DFT results

| crystal | symmetry | theory | remark | E_f [eV per atom] |
|---|---|---|---|---|
| monoclinic Cu2Cd3HgGa2Se8 | C2 | DFT (PBEsol) | - | -0.45 |
| tetragonal Cs2NaLaBr4Cl2 | I4/mmm | PBEsol+D3(BJ) | - | -2.32 |
| tetragonal Cr4Al | I4/m | DFT (LDA) | doubtful: it includes the strain energy of another functional's geometry | -0.06 |
| c-zirconium(IV) nitride | I-43d | DFT (PBEsol) | - | -1.73 |
| monoclinic PdNiSb4 | P2_1/c | rVV10 | - | -0.19 |
| tetragonal Rb2Al3 | I4/mmm | r2SCAN+D3(BJ) | doubtful: it includes the strain energy of another functional's geometry | 0.01 |
| hexagonal Mg2IrAl3 | P6_3/mmc | DFT (r2SCAN) | - | -0.48 |
| triclinic BaSrSI2 | P1 | DFT (LDA) | doubtful: it includes the strain energy of another functional's geometry | -2.10 |